cubic SrTiO3, K interstitial, μi = μi(pure element) for every species | rev-vdW-DF2 with HSE06 band edges (remark: a lower state may be missing; not checked against measurements) | midgap formation energy 4.14 eV | thermodynamically stable charge state at EF = E_VBM + Eg/2 1 e
monoclinic ordered Sc0.125Al0.875N in Cm, monoclinic, Al-site Ir, ordered-alloy cell, site 2a, N coordination number 4, mean distance to these N atoms 1.91 Å, with elemental reference states as the atomic chemical potentials | rev-vdW-DF2 with HSE06 band edges (remark: not checked against measurements) | midgap formation energy 6.85 eV | thermodynamically stable charge state at EF = E_VBM + Eg/2 0.00 e